Simulation summary

formula, space group, case, method, remark, result
Sc2O2Se, P63/mmc, -, r2SCAN, -, optical dielectric constant 6.43; phonon contribution to the static permittivity 11.0; optical refractive index 2.54; optical birefringence 0.009; reflectivity below the band gap 0.189; α_el 11.0 Å³ per formula unit
Ni2O5S, "C2/m, no. 12", -, r2SCAN+U, without LO-TO splitting, highest phonon wavenumber at q = 0 (without LO–TO splitting) 1216 1/cm
ZnCdSe2, "Cm, no. 8", -, HSE06+SOC, -, intrinsic σ/τ at 900 K 7.7e-05 ×10¹⁸ per Ω m s
Ge3P4, P-43m, at 300 K, r2SCAN, -, median mean free path (MFP) of heat-conducting phonons 100 nm; median group velocity of heat-carrying phonons 2.6 km s⁻¹; median phonon lifetime (heat-carrying modes) 34 ps
ZnCuP2O7, "P-1, no. 2", -, r2SCAN, -, gravimetric heat capacity at constant volume (298 K) 0.595 J/(g K)
Cd2K2O3, "P21/c, no. 14", -, r2SCAN, -, formation energy from the elements -1.29 eV/atom
AuGeAs, C2, -, r2SCAN, -, optical dielectric constant 24.5; phonon contribution to the static permittivity 2.54; optical refractive index 4.95; optical birefringence 1.872; reflectivity below the band gap 0.441; α_el 13.8 Å³ per formula unit
Ta2O5 (ditantalum pentoxide), "Cm, no. 8", -, r2SCAN, -, vibrational free energy F_vib at T = 50 K 73 meV per atom; vibrational free energy F_vib at T = 100 K 71 meV per atom; vibrational free energy F_vib at T = 200 K 62 meV per atom; vibrational free energy F_vib at T = 298 K 46 meV per atom; vibrational free energy F_vib at T = 600 K -37 meV per atom; vibrational free energy F_vib at T = 1000 K -202 meV per atom
Ni2SiP4O14, "C2/c, no. 15", for T = 600 K, r2SCAN+U, -, κ_L ∥ a (within one 100 nm grain) 1.8 W/m-K; b-axis lattice thermal conductivity of a single 100 nm grain 1.8 W/m-K; lattice thermal conductivity along the c axis within a single 100 nm grain 1.9 W/m-K
SnIn2SiP4, "Fmm2, no. 42", for T = 600 K, r2SCAN, "metallic, and in good metals electrons carry most of the heat; the lattice part leaves out scattering by electrons, so may be too high", κ_L ∥ a (within one 100 nm grain) 2.4 W/m-K; b-axis lattice thermal conductivity of a single 100 nm grain 2.3 W/m-K; lattice thermal conductivity along the c axis within a single 100 nm grain 1.9 W/m-K
rhombohedral cesium tribromogermanate, "R3m, no. 160", -, r2SCAN+rVV10, -, one-dimensional rms displacement of Cs atoms at 0 K 0.059 Å; one-dimensional rms displacement of Ge atoms at 0 K 0.049 Å; one-dimensional rms displacement of Br atoms at 0 K 0.061 Å
V2TiMnO6, "P1, no. 1", -, r2SCAN+U and HSE06, -, strongest IR peak position 431 1/cm; intensity of the strongest IR band 1625 km/mol; total IR intensity 11618 km/mol; largest ω_LO among the polar modes 747 1/cm